Al3CoSc3Si2 in P-62m | MACE-MPA-0 (machine-learned potential) | softest optical mode frequency at q = 0 (negative if unstable): 149.9 1/cm
Mg5SSe4 in Immm, +2.4% uniaxial strain along [010] | PBEsol | softest optical mode frequency at q = 0 (negative if unstable): 81.47 1/cm | average κ_L at 300 K: 4.925 W/m·K | directionally averaged lattice thermal conductivity at 300 K without isotope scattering: 4.978 W/m·K